First-principles data

crystal & space group & functional & density of states within about 0.4 eV of the Fermi level [states/eV per atom] & energy of mixing from WMo3S5Se3 and WHf3S5Se3 in the Pm structure [meV/atom] \\
\hline
HfMo₂S₅Se₃W & #6 & PBE+D3(BJ) & 0.272 & 33.76 \\